Simulation summary

Within r²SCAN, for the best-conducting or the mean polarisation, CaP2Ru2 (I4/mmm, #139) (wavelength: 633, thickness: 10) is found to have an energy ħω_pl of the lowest plasma resonance (highest-conductivity or mean polarisation) of 20.27 eV.
Within r2SCAN, LiSrSb (P-6m2) is found to have an average electron effective mass of 0.69 m0.
MgNi2O4 (P2/m, #10) was studied in r2SCAN, where its volume per atom equals 9.9 Å^3/atom.
ZnBeSi2O6 (C2) was studied in r2SCAN, where its G equals 46.2 GPa and its modulus of elasticity equals 116 GPa.
LaNi2As2 (P4/nmm) was studied in r2SCAN, where its density equals 7.92 g/cm³, its cohesion energy equals 4.72 eV/atom and its total DOS at the Fermi energy equals 0.38 per eV per atom.
Hf3O (P6_3/mmc, #194) was studied in r2SCAN, where its volume per atom equals 17.2 Å^3/atom.
matlockite-type BrFPb was studied in r²SCAN+rVV10 (remark: without LO-TO splitting), where its highest Γ-point phonon frequency equals 275 1/cm.
Ba2Mg3Cd (R-3m) was studied in isotropic Eliashberg theory in PBEsol, where its isotropic Eliashberg Tc equals 3.7 K.